Calculated properties

We ran r2SCAN on a neutral missing vanadium atom in VCuAl (space group I4mm) (27-atom cell) and found that its mean outward shift of the defect site's first shell of neighbours is -0.011 Å and its largest shift of a host atom is 0.163 Å. When a neutral Br-on-Nb antisite defect in Fr2NbSeBr5 (space group I4mm) (36-atom cell) is calculated with r2SCAN, the mean outward shift of the defect site's first shell of neighbours is 0.103 Å and the largest shift of a host atom is 0.124 Å. We ran PBEsol on a neutral Ti vacancy in TiCu3S4 (space group P-43m) (32-atom cell) and found that its mean outward shift of the defect site's first shell of neighbours is -0.151 Å and its largest shift of a host atom is 0.151 Å. When a neutral missing Sc atom in ScAgZrSe4 (space group Imma) (28-atom cell) is calculated with r2SCAN, the mean outward shift of the defect site's first shell of neighbours is 0.045 Å and the largest shift of a host atom is 0.158 Å.